DFT results

HSEsol predicts that orthorhombic ZnAl3As3Se in Pmn21 has an atomic volume of 22.5 Å³ per atom.
r²SCAN predicts that tetragonal YSiS in P4/nmm has a mass per unit volume of 4.08 g cm⁻³, a ΔE vs. competing phases of 120 meV/atom, an E_coh of 5.35 eV per atom and a DOS at the Fermi level of 0.33 per eV per atom.
r²SCAN0 gives triclinic Rb3Ba2W2O8(AsO4) in P1 a magnetic moment of 0.00 Bohr magnetons per atom.
optB86b-vdW gives half-Heusler HfCoSb a magnetic moment of 0.00 Bohr magnetons per atom.